α-cristobalite SiO2(101) with 4.9 single silanols per nm², etch step (*O)3Si(CF3) + HCl(g) → (*O)2SiCl(CF3) + *OH (HCl breaking the Si-O back bond), 1.63 nm² cell / RPBE//r²SCAN+rVV10 (remark: not checked against measurements) / adsorption energy before reaction (negative if bound) -0.07 eV / reaction energy (from the separated reactants to the product) 0.68 eV / reaction energy (from the separated reactants to the product, at the best site found) 0.58 eV
Si(111) surface with its remaining dangling bonds terminated by H, reaction SiH4(g) → SiH3* + H* (dissociative adsorption) at two neighbouring top atoms (bare Si and bare Si), lateral cell area of 1.15 nm² / HSE06-D3(BJ)//r²SCAN+rVV10 (remark: not checked against measurements) / adsorption energy before reaction (negative if bound) -0.32 eV / reaction energy (from the separated reactants to the product) -2.63 eV